Simulation summary

Calculations on Ga₂CoMn₃W₂ (I4mm) with PBEsol+DMFT yield a maximum long-time d-shell magnetic moment in the paramagnetic phase of 0.275 μ_B, a maximum equal-time d-shell moment of 1.924 μ_B and a quasiparticle mass renormalization of 1.410.